{"compound": "SnGe3O4", "space_group": "Pm", "method": "r2SCAN+rVV10", "calculated E_gap [eV]": 1.0}